Simulation summary

Formula, System, Method, Remark, Transition-state energy referenced to the reactants at infinite separation [eV], Surface reaction barrier starting from the adsorbed state [eV], "Transition-state destabilization by the inhibitor (positive if raised), inhibited minus uninhibited surface at their respective best sites [eV]"
amorphous HfO2 with 6.7 OH/nm², "reaction HfCl4 → HfCl3* + Cl* at a full inhibitor layer of benzoic acid (bound by PhCOOH + OH* → C7H5O2* + H2O; 5.0 per nm²), A = 1.19 nm² per cell", rev-vdW-DF2//r2SCAN+rVV10, not checked against measurements; a higher saddle may lie on the way; one patch of a glass that a learned potential made, 2.53, 2.91, 4.29